1. CsCl-type OsAl(110) with one adsorbed F atom per cell, 102 Å² surface cell: PBEsol + SOC + Boltzmann transport (remark: the same calculation in r2SCAN missed its lab check on pure metals; the bare face reconstructs in this cell) diffusivity of surface scattering, 1 - p (0 if perfectly specular) 0.706, thickness-normalized surface resistivity contribution, Δρ·t per surface, thick film, current-direction average 8.21 μΩ cm nm, surface-scattering contribution to the resistivity–thickness product per surface, thick-film limit, current along [001] 6.19 μΩ cm nm, surface-scattering contribution to the resistivity–thickness product per surface, thick-film limit, current along [1-10] 10.21 μΩ cm nm, defect cross-section for diffuse scattering 23.6 Å², Δ(ρd) at 1 defect/nm², relative to the clean surface 2.74 μΩ cm nm
2. hcp Ru(10-10) roughened by 0.5 monolayer of its own atoms on random lattice sites and then with 7.6 O atoms per nm², deposited at random and annealed, mean of 2 samples, cut with its top layer 0.78 Å above the next, 92 Å² surface cell: r2SCAN + Boltzmann transport (remark: this method missed its lab check) diffusivity of surface scattering, 1 - p (0 if perfectly specular) 0.830, thickness-normalized surface resistivity contribution, Δρ·t per surface, thick film, current-direction average 5.61 μΩ cm nm, surface-scattering contribution to the resistivity–thickness product per surface, thick-film limit, current along [1-210] 7.69 μΩ cm nm, surface-scattering contribution to the resistivity–thickness product per surface, thick-film limit, current along [0001] 3.55 μΩ cm nm
3. fcc Rh(100) with one adsorbed C atom per cell, 116 Å² surface cell: PBEsol + Boltzmann transport (remark: the same calculation in r2SCAN missed its lab check) diffusivity of surface scattering, 1 - p (0 if perfectly specular) 0.520, resistivity size-effect coefficient per surface, Δρ × t, thick-film limit 3.49 μΩ cm nm, defect cross-section for diffuse scattering 16.1 Å², Δ(ρd) at 1 defect/nm², relative to the clean surface 1.08 μΩ cm nm
4. Cl-adsorbed bcc W(100), 1 Cl atom per simulation cell, in-plane cell area 161 Å²: PBEsol + SOC + Boltzmann transport (remark: the same calculation in r2SCAN missed its lab check; the bare face reconstructs in this cell) diffusivity of surface scattering, 1 - p (0 if perfectly specular) 0.511, resistivity size-effect coefficient per surface, Δρ × t, thick-film limit 10.33 μΩ cm nm, defect cross-section for diffuse scattering 14.3 Å², Δ(ρd) at 1 defect/nm², relative to the clean surface 2.88 μΩ cm nm
5. L12 Ni3Si(111) with a flat, clean surface, primitive surface unit cell: PBEsol + Boltzmann transport (remark: the same calculation in r2SCAN missed its lab check on pure metals) diffusivity of surface scattering, 1 - p (0 if perfectly specular) 0.615, resistivity size-effect coefficient per surface, Δρ × t, thick-film limit 34.27 μΩ cm nm, complement of the specularity parameter, 1 - p, before structural relaxation (0 for specular scattering) 0.619, resistivity size-effect coefficient per surface, Δρ × t, thick-film limit, diffuse limit (p = 0) 55.69 μΩ cm nm
6. C1 (fluorite) CoSi2(110) with one H* adsorbate per cell, in-plane cell area 120 Å²: LAK + Boltzmann transport (remark: the same calculation in r2SCAN missed its lab check on pure metals; the bare face reconstructs in this cell) diffusivity of surface scattering, 1 - p (0 if perfectly specular) 0.476, thickness-normalized surface resistivity contribution, Δρ·t per surface, thick film, current-direction average 8.37 μΩ cm nm, surface-scattering contribution to the resistivity–thickness product per surface, thick-film limit, current along [1-10] 6.60 μΩ cm nm, surface-scattering contribution to the resistivity–thickness product per surface, thick-film limit, current along [001] 10.20 μΩ cm nm, defect cross-section for diffuse scattering 21.6 Å², Δ(ρd) at 1 defect/nm², relative to the clean surface 3.79 μΩ cm nm
7. face-centered cubic Ir(111) with one adsorbed Ru atom in each surface cell, in-plane cell area 102 Å²: LAK + Boltzmann transport (remark: the same calculation in r2SCAN missed its lab check) diffusivity of surface scattering, 1 - p (0 if perfectly specular) 0.750, resistivity size-effect coefficient per surface, Δρ × t, thick-film limit 4.44 μΩ cm nm, defect cross-section for diffuse scattering 27.9 Å², Δ(ρd) at 1 defect/nm², relative to the clean surface 1.65 μΩ cm nm
8. I4/mmm Al4Ca(100) with a flat, clean surface, primitive surface unit cell: r2SCAN + Boltzmann transport (remark: this method missed its lab check on pure metals) diffusivity of surface scattering, 1 - p (0 if perfectly specular) 0.279, thickness-normalized surface resistivity contribution, Δρ·t per surface, thick film, current-direction average 16.30 μΩ cm nm, surface-scattering contribution to the resistivity–thickness product per surface, thick-film limit, current along [010] 10.09 μΩ cm nm, surface-scattering contribution to the resistivity–thickness product per surface, thick-film limit, current along [001] 22.54 μΩ cm nm, complement of the specularity parameter, 1 - p, before structural relaxation (0 for specular scattering) 0.259, resistivity size-effect coefficient per surface, Δρ × t, thick-film limit, diffuse limit (p = 0) 58.37 μΩ cm nm